With HSE06, we obtain for F on O's site next to Hf on La's site in hexagonal La2O3 in P-3m1 (charge -1, spin 1/2, on the O site with 6 La at a mean 2.73 Å, about C1 symmetry, nucleus: La with 7 O at 2.39 to 2.99 Å, 3.75 Å from the atom with the most spin) (remark: the cell is far too small for this state; the isotropic part lacks core polarization) a principal ¹³⁹La hyperfine value (smallest in size) of 12.9 MHz, a principal ¹³⁹La hyperfine value (middle in size) of 13.2 MHz and a principal ¹³⁹La hyperfine value (largest in size) of 40.5 MHz.
Calculations on the lanthanum-carbon pair (La_Al–C_Al) in corundum (Al2O3) (charge -2, spin 1/2, about C1 symmetry, nucleus: La with 10 O at 2.13 to 3.09 Å and 1 C at 2.78 Å, part of the defect, 2.78 Å from the atom with the most spin) with HSE06 (remark: the isotropic part lacks core polarization) yield a principal ¹³⁹La hyperfine value (smallest in size) of -5.10 MHz, a principal ¹³⁹La hyperfine value (middle in size) of -10.4 MHz and a principal ¹³⁹La hyperfine value (largest in size) of -11.2 MHz.